1. cubic Mo3Si (space group Pm-3n), random distribution of interstitial oxygen, 6.2 defects per 100 lattice sites: DFT-PBEsol (remark: the interstitials may not be on their most stable site; not fully relaxed) typical d_NN(O–O) 3.75 angstrom, typical interatomic distance from oxygen to the closest silicon atom 1.70 angstrom, typical interatomic distance from oxygen to the closest molybdenum atom 2.03 angstrom, typical d_NN(Si–Si) 4.06 angstrom, typical interatomic distance from silicon to the closest molybdenum atom 2.63 angstrom, typical d_NN(Mo–Mo) 2.43 angstrom